Relaxed structures from a DFT study of the reaction IrCl(CO)3* → IrCl(CO)2* + CO* on Si-terminated IrSi(011) (axes b < a < c) precovered with 3.8 N(CH3)2 per nm²

They can include metastable forms and reference structures, such as a clean host or a free molecule. Learned potentials proposed many of the starting structures, and made any amorphous part.

A slab (C12H36Ir48N6Si48), relaxed in rev-vdW-DF2 with the first 48 atoms held:
150
Lattice="13.176 0 0 -5.5698 11.9409 0 0 0 25" pbc="T T F"
Si 6.923 2.416 6
Si -0.296 2.818 6
Si 2.237 5.401 6
Si 8.194 5.803 6
Si -2.449 8.386 6
Si 3.507 8.788 6
Si 6.04 11.371 6
Si -1.179 11.774 6
Ir 0.398 0.6 6.788
Ir 4.62 2.107 6.788
Ir 8.888 3.585 6.788
Ir -0.066 5.092 6.788
Ir 4.201 6.571 6.788
Ir 8.423 8.078 6.788
Ir -0.485 9.556 6.788
Ir 3.737 11.063 6.788
Ir 6.696 0.194 7.05
Ir 10.963 1.672 7.05
Ir 2.009 3.179 7.05
Ir 6.277 4.657 7.05
Ir -2.677 6.164 7.05
Ir 1.59 7.643 7.05
Ir 5.812 9.15 7.05
Ir -3.096 10.628 7.05
Si 2.703 0.961 7.837
Si 8.66 1.364 7.837
Si 11.193 3.947 7.837
Si 3.973 4.349 7.837
Si 6.506 6.932 7.837
Si -0.713 7.334 7.837
Si 1.82 9.917 7.837
Si 7.777 10.319 7.837
Si 12.434 0.724 8.916
Si 5.215 1.126 8.916
Si 7.747 3.709 8.916
Si 0.528 4.111 8.916
Si 3.061 6.694 8.916
Si 9.018 7.096 8.916
Si -1.625 9.68 8.916
Si 4.331 10.082 8.916
Ir 10.131 0.415 9.704
Ir 1.222 1.894 9.704
Ir 5.444 3.401 9.704
Ir 9.712 4.879 9.704
Ir 0.758 6.386 9.704
Ir 5.025 7.864 9.704
Ir -3.929 9.371 9.704
Ir 0.339 10.849 9.704
Ir 7.507 1.498 9.89
Ir -1.376 2.964 9.884
Ir 2.832 4.483 9.902
Ir 7.113 5.939 9.893
Ir -1.864 7.469 9.873
Ir 2.431 8.938 9.899
Ir 6.626 10.46 9.882
Ir -2.257 11.919 9.872
Si 3.526 2.258 10.71
Si 9.499 2.642 10.698
Si -1.177 5.246 10.694
Si 4.833 5.618 10.742
Si 7.302 8.24 10.683
Si 0.126 8.623 10.696
Si 2.604 11.235 10.736
Si -4.561 11.598 10.695
Si 0.078 2.087 11.883
Si 6.073 2.495 11.933
Si 8.583 5.054 11.923
Si 1.427 5.423 11.888
Si 3.914 8.043 11.927
Si -3.308 8.446 11.912
Si -0.726 11.034 11.922
Si 5.185 11.433 11.923
Ir 10.941 1.814 12.48
Ir 2.144 3.198 12.505
Ir -2.557 6.217 12.454
Ir 1.562 7.776 12.493
Ir 5.95 9.206 12.465
Ir -3.086 10.779 12.46
Ir 6.863 0.263 12.582
Ir 6.255 4.825 12.583
Ir 4.19 1.28 12.73
Ir 8.35 2.824 12.718
Ir -0.552 4.272 12.741
Ir 3.653 5.806 12.742
Ir 7.944 7.271 12.693
Ir -1.049 8.803 12.701
Ir 3.274 10.237 12.729
Ir 7.462 11.751 12.74
Si 1.847 0.984 13.378
Si -0.33 6.575 13.364
Si 9.085 0.618 13.638
Si 4.353 3.596 13.619
Si 10.32 3.954 13.613
Si 5.651 7.02 13.636
Si 8.157 9.532 13.602
Si 0.98 9.943 13.603
H 11.355 1.228 15.226
H 5.337 9.4 15.161
H 6.301 2.495 15.335
N 4.381 3.357 15.347
H 8.075 4.053 15.298
N 10.166 4.249 15.319
N 5.536 7.309 15.35
H 8.866 7.382 15.258
N 8.503 9.455 15.304
N 0.717 9.867 15.326
H -0.692 11.432 15.318
N 9.337 0.643 15.361
H 2.407 4.048 15.589
H -0.954 4.602 15.597
H 2.001 8.219 15.575
H -4.972 11.51 15.641
H 7.353 0.134 15.798
H 5.704 5.279 15.845
C 5.286 8.616 15.931
C 10.634 0.861 15.973
C 5.462 2.669 16.024
C 8.894 4.214 16.014
C 8.932 8.232 15.956
C -0.36 10.603 15.962
C 3.179 3.496 16.146
C 1.194 8.743 16.108
C -1.893 4.606 16.171
H -1.238 9.953 16.153
C -4.646 10.609 16.18
C 8.312 0.261 16.311
C 5.544 6.246 16.334
H 0.387 8.005 16.306
H -3.192 8.311 16.299
H 5.13 1.685 16.41
H 2.756 2.507 16.424
H 4.281 8.653 16.398
H 5.461 11.863 16.41
H 8.71 5.171 16.54
H -2.03 5.613 16.614
H -3.631 10.788 16.585
H 6.03 8.842 16.718
H 10.559 1.606 16.788
H 8.866 3.404 16.77
H 8.304 8.014 16.842
H 2.992 11.25 16.823
H 5.833 3.257 16.889
H 4.585 6.203 16.886
H -0.03 11.02 16.933
H -1.786 3.882 17.002
H 7.845 10.462 17.039
H 8.201 1.042 17.088
H 3.397 4.043 17.084
H 6.349 6.412 17.076
H 1.579 9.089 17.087
